First-principles data

FeLa4O8 (space group Cmmm, orthorhombic) by r²SCAN+U → lanthanum 5d occupation number per atom 1.1, VBM-referenced center of mass of the occupied La 5d partial DOS -2.31 eV, lanthanum 4f occupation number per atom 0.2, VBM-referenced center of mass of the occupied La 4f partial DOS -1.48 eV, iron 3d occupation number per atom 5.6, VBM-referenced center of mass of the occupied Fe 3d partial DOS -5.23 eV
Au4GaSnSb2 (space group I4/mmm) by r²SCAN → antimony 5p occupation number per atom 3.4, antimony 5p band centre (filled states only, Fermi level at zero) -3.57 eV
AsGeLaNi2 (space group P4/nmm, tetragonal) by r²SCAN → lanthanum 5d occupation number per atom 2.3, lanthanum 4f occupation number per atom 0.2, lanthanum 4f band centre (filled states only, Fermi level at zero) -1.94 eV, nickel 3d occupation number per atom 8.9, nickel 3d band centre (filled states only, Fermi level at zero) -1.97 eV, germanium 4s occupation number per atom 1.4
CsCl-type BiTh by r²SCAN+rVV10 → thorium 6d occupation number per atom 2.8, thorium 5f occupation number per atom 0.5, thorium 5f band centre (filled states only, Fermi level at zero) -1.38 eV, bismuth 6s occupation number per atom 1.6, bismuth 6s band centre (filled states only, Fermi level at zero) -10.82 eV, bismuth 6p occupation number per atom 3.4
Ag2Al4Au9 (space group P-3m1, trigonal) by r²SCAN → silver 4d occupation number per atom 9.8, silver 4d band centre (filled states only, Fermi level at zero) -4.63 eV, gold 5d occupation number per atom 9.7, gold 5d band centre (filled states only, Fermi level at zero) -5.17 eV, aluminum 3p occupation number per atom 2.5, aluminum 3p band centre (filled states only, Fermi level at zero) -4.16 eV
La5O12Re2 (space group C2/m, monoclinic) by r²SCAN → lanthanum 5d occupation number per atom 1.1, VBM-referenced center of mass of the occupied La 5d partial DOS -4.05 eV, lanthanum 4f occupation number per atom 0.2, VBM-referenced center of mass of the occupied La 4f partial DOS -3.11 eV, rhenium 5d occupation number per atom 4.5, VBM-referenced center of mass of the occupied Re 5d partial DOS -4.67 eV
Ti4Se5S (space group C2/m) by r²SCAN → titanium 3d occupation number per atom 2.9, titanium 3d band centre (filled states only, Fermi level at zero) -2.84 eV, selenium 4p occupation number per atom 4.5, selenium 4p band centre (filled states only, Fermi level at zero) -3.35 eV, sulfur 3p occupation number per atom 4.5, sulfur 3p band centre (filled states only, Fermi level at zero) -6.39 eV
Sr2PdPt4Sb3 (space group P-4m2) by r²SCAN → palladium 4d occupation number per atom 9.5, palladium 4d band centre (filled states only, Fermi level at zero) -2.26 eV, platinum 5d occupation number per atom 9.2, platinum 5d band centre (filled states only, Fermi level at zero) -3.38 eV, antimony 5s occupation number per atom 1.7, antimony 5s band centre (filled states only, Fermi level at zero) -10.15 eV
InIr2Ti2 (space group P4/mbm, tetragonal) by r²SCAN → titanium 3d occupation number per atom 2.8, titanium 3d band centre (filled states only, Fermi level at zero) -2.33 eV, iridium 5d occupation number per atom 8.0, iridium 5d band centre (filled states only, Fermi level at zero) -3.07 eV, indium 5s occupation number per atom 1.2, indium 5s band centre (filled states only, Fermi level at zero) -6.29 eV
CuNaSe2TeTi (space group P2_1/m, monoclinic) by r²SCAN → copper 3d occupation number per atom 9.7, copper 3d band centre (filled states only, Fermi level at zero) -3.03 eV, titanium 3d occupation number per atom 2.7, titanium 3d band centre (filled states only, Fermi level at zero) -2.97 eV, tellurium 5s occupation number per atom 1.8, tellurium 5s band centre (filled states only, Fermi level at zero) -11.67 eV
IrLa3PtRhSn3 (space group P-6, hexagonal) by r²SCAN → iridium 5d occupation number per atom 8.1, iridium 5d band centre (filled states only, Fermi level at zero) -2.24 eV, platinum 5d occupation number per atom 9.0, platinum 5d band centre (filled states only, Fermi level at zero) -3.24 eV, tin 5s occupation number per atom 1.3, tin 5s band centre (filled states only, Fermi level at zero) -7.48 eV
Co2MnS4 (space group P4_122, tetragonal) by r²SCAN → cobalt 3d occupation number per atom 7.6, cobalt 3d band centre (filled states only, Fermi level at zero) -2.32 eV, manganese 3d occupation number per atom 5.3, manganese 3d band centre (filled states only, Fermi level at zero) -3.53 eV, sulfur 3p occupation number per atom 4.7, sulfur 3p band centre (filled states only, Fermi level at zero) -4.07 eV
CsMnIO6 (space group P312) by r²SCAN → oxygen 2p occupation number per atom 4.9, VBM-referenced center of mass of the occupied O 2p partial DOS -2.46 eV
AsBa3I2 (space group C2/m, monoclinic) by r²SCAN+rVV10 → barium 5p occupation number per atom 6.0, barium 5p band centre (filled states only, Fermi level at zero) -14.85 eV, arsenic 4s occupation number per atom 1.8, arsenic 4s band centre (filled states only, Fermi level at zero) -10.16 eV, arsenic 4p occupation number per atom 5.0, arsenic 4p band centre (filled states only, Fermi level at zero) -2.25 eV
Ga4SnZn (space group P6/mmm, hexagonal) by r²SCAN → tin 5s occupation number per atom 1.6, tin 5s band centre (filled states only, Fermi level at zero) -6.17 eV, tin 5p occupation number per atom 2.0, tin 5p band centre (filled states only, Fermi level at zero) -3.40 eV
EuPd2Sn2 (space group P4/nmm, tetragonal) by r²SCAN → europium 5d occupation number per atom 1.6, europium 5d band centre (filled states only, Fermi level at zero) -2.81 eV, europium 4f occupation number per atom 6.8, europium 4f band centre (filled states only, Fermi level at zero) -0.31 eV, palladium 4d occupation number per atom 9.3, palladium 4d band centre (filled states only, Fermi level at zero) -3.33 eV
GaSiY (space group Imma, orthorhombic) by r²SCAN → silicon 3p occupation number per atom 2.9, silicon 3p band centre (filled states only, Fermi level at zero) -4.17 eV
BaNb5O15Sr4 (space group P4/mmm, tetragonal) by r²SCAN → barium 5p occupation number per atom 5.9, barium 5p band centre (filled states only, Fermi level at zero) -14.27 eV, niobium 4d occupation number per atom 3.0, niobium 4d band centre (filled states only, Fermi level at zero) -5.50 eV, oxygen 2p occupation number per atom 5.0, oxygen 2p band centre (filled states only, Fermi level at zero) -6.08 eV
Ag4Mg8Y (space group I4/mmm, tetragonal) by r²SCAN → yttrium 4d occupation number per atom 2.6, yttrium 4d band centre (filled states only, Fermi level at zero) -1.23 eV, silver 4d occupation number per atom 9.9, silver 4d band centre (filled states only, Fermi level at zero) -5.27 eV
EuNa3O8P2 (space group C2/m, monoclinic) by r²SCAN → europium 5d occupation number per atom 1.1, VBM-referenced center of mass of the occupied Eu 5d partial DOS -3.42 eV, europium 4f occupation number per atom 6.2, VBM-referenced center of mass of the occupied Eu 4f partial DOS -0.90 eV, phosphorus 3p occupation number per atom 1.1, VBM-referenced center of mass of the occupied P 3p partial DOS -4.86 eV
Ag2LaPt2 (space group I4/mmm, tetragonal) by r²SCAN → silver 4d occupation number per atom 9.8, silver 4d band centre (filled states only, Fermi level at zero) -4.66 eV
C4H16Cl4N2O2Pd (space group P2_1/c, monoclinic) by r²SCAN+rVV10 → carbon 2p occupation number per atom 2.9, VBM-referenced center of mass of the occupied C 2p partial DOS -5.66 eV, oxygen 2p occupation number per atom 5.0, VBM-referenced center of mass of the occupied O 2p partial DOS -4.38 eV, chlorine 3p occupation number per atom 5.5, VBM-referenced center of mass of the occupied Cl 3p partial DOS -2.10 eV
C12H18Dy2N2NiO20 (space group P-1, triclinic) by r²SCAN+U+rVV10 → nitrogen 2p occupation number per atom 3.7, VBM-referenced center of mass of the occupied N 2p partial DOS -5.16 eV, hydrogen 1s occupation number per atom 0.5, VBM-referenced center of mass of the occupied H 1s partial DOS -6.20 eV, dysprosium 5d occupation number per atom 1.2, VBM-referenced center of mass of the occupied Dy 5d partial DOS -4.58 eV
ZnMoO4·H2O (space group C2/c, monoclinic) by r²SCAN → zinc 3d occupation number per atom 9.9, VBM-referenced center of mass of the occupied Zn 3d partial DOS -3.95 eV, molybdenum 4d occupation number per atom 3.4, VBM-referenced center of mass of the occupied Mo 4d partial DOS -3.80 eV, oxygen 2p occupation number per atom 4.9, VBM-referenced center of mass of the occupied O 2p partial DOS -2.60 eV